crystal  space group  theory  result
MgPd3  P63/mmc  r2SCAN meta-GGA  Drude plasma energy ħΩ_p 4.61 eV; vF,rms 3.16 ×10⁵ m/s; λ × ρ0 9.31 ×10⁻¹⁶ Ω m²; minimum plasma frequency 3.85 eV; maximum plasma frequency 4.94 eV; figure of merit ρλ along the optimal transport axis 8.84 ×10⁻¹⁶ Ω m²
GeS3Sc8Se4  R-3m  r2SCAN meta-GGA  Drude plasma energy ħΩ_p 3.59 eV; vF,rms 4.45 ×10⁵ m/s; λ × ρ0 18.5 ×10⁻¹⁶ Ω m²; minimum plasma frequency 2.82 eV; maximum plasma frequency 3.91 eV; figure of merit ρλ along the optimal transport axis 15.7 ×10⁻¹⁶ Ω m²
antiperovskite AlCCe3  -  r2SCAN meta-GGA  Drude plasma energy ħΩ_p 2.19 eV; vF,rms 2.24 ×10⁵ m/s; λ × ρ0 27.3 ×10⁻¹⁶ Ω m²; transport spin polarization Pt -40 %
La3MgZn2  P4/mmm  r2SCAN meta-GGA  Drude plasma energy ħΩ_p 3.32 eV; vF,rms 3.49 ×10⁵ m/s; λ × ρ0 18.7 ×10⁻¹⁶ Ω m²; minimum plasma frequency 3.29 eV; maximum plasma frequency 3.34 eV; figure of merit ρλ along the optimal transport axis 18.0 ×10⁻¹⁶ Ω m²